An iridium substitutional on indium (Ir_{In}) in ordered In₀.₅Al₀.₅P in #115 was studied in r²SCAN (remark: this charge state isn't settled), where its Bader charge of the Ir atom in charge state 0 equals -0.17 e, its Bader charge of the Ir atom in charge state -1 equals -0.22 e and its Bader charge of the Ir atom in charge state -2 equals -0.29 e.
Within DD-PBE0 on HSE06 geometries, the silver-sodium pair (Ag_{Zn}–Na_{Zn}) in zinc oxide (charge -1, spin 1/2, about Cs symmetry, nucleus: Zn with 4 O at 1.92 to 1.98 Å, 3.11 Å from the atom with the most spin, mean of 2 alike) (remark: sensitive to the k-mesh; the isotropic part lacks core polarization) is found to have an isotropic part of the zinc-67 hyperfine coupling of -2.29 MHz and an axial hyperfine parameter b(⁶⁷Zn) (where A∥ = a + 2b) of -0.47 MHz.